Calculated properties

formula  system  functional  remark  result
aqueous cleavage of the Si-H bond of Si(SiH3)(CH3)(OH)-H (a cluster model of silicon with carbon) by OH⁻  3 further explicit waters, etchant at 1 mol/L, associative path  ωB97M-V/SMD//B3LYP-D4  this method missed its lab check  electronic energy change on forming the reactant complex from the isolated reactants -66.9 kJ mol⁻¹; electronic energy of transition state 1 (silicon–oxygen bond formation) referenced to the infinitely separated reactants -28.1 kJ mol⁻¹; ΔEel(separated reactants → intermediate adduct) -44.8 kJ mol⁻¹; electronic energy of the second transition state relative to the separated reactants (Si-H breaks and 2 H transfers) -13.3 kJ/mol; E_elec(PC) rel. to isolated reactants -126.1 kJ mol⁻¹
Zr(OH)3-OSi(OH)3 + HF2⁻ reaction in water (Zr–O bond breaking, Zr silicate cluster model)  3 further explicit waters, etchant at 1 mol/L, a path on which the metal first binds the new group  ωB97M-V/SMD//B3LYP-D4  this method missed its lab check; includes the metal's uptake of water; the metal may hold too few waters; forms with a further bridge, which can be much lower, were left out  electronic energy change on forming the reactant complex from the isolated reactants -141.1 kJ mol⁻¹; electronic energy of transition state 1 (zirconium–fluorine bond formation) referenced to the infinitely separated reactants -123.8 kJ mol⁻¹; first-intermediate electronic energy (after the metal binds a new group other than water, before bond cleavage) referenced to the reactants at infinite separation -180.3 kJ mol⁻¹; ΔEel(TS2, Zr–F formation) vs. separated reactants -139.5 kJ mol⁻¹; IM2 electronic energy vs. isolated reactants (non-water ligand added to metal, target bond unbroken) -207.0 kJ mol⁻¹; relative electronic energy of TS3 (transfer of 2 H, separated reactants = 0) -149.5 kJ mol⁻¹